interstitial H near the interface of amorphous Al2O3 on monolayer MoS2, 0.3 Å into the monolayer MoS2 from interface 2, bonded to 1 O at charge +1, bonded to 1 S at charge -1 / HISS (remark: one site in one model; one charge is only metastable; includes a wider rearrangement of the stack; its depth differs with its charge; the same calculation in HSE06 missed its lab check) / trap level E_t(+1/0) measured from E_V of the MoS₂ monolayer 5.21 eV / trap level E_t(+1/-1) measured from E_V of the MoS₂ monolayer 3.61 eV